DFT results

## Sn3CaSe4 [Pm-3m, cubic]
hybrid DFT (HSE06) results
remark: doubtful
energy relative to the composition-weighted average of SnSe and CaSe in their Fm-3m forms: 0.011 meV per atom

## SnCa3Se4 [Pm-3m, cubic]
hybrid DFT (HSE06) results
remark: doubtful
energy relative to the composition-weighted average of SnSe and CaSe in their Fm-3m forms: 1.106 meV per atom

## SnCaSe2 [P4/mmm, tetragonal]
vdW-DF3-opt2 results
remark: doubtful
energy relative to the composition-weighted average of SnSe and CaSe in their Fm-3m forms: 1.576 meV per atom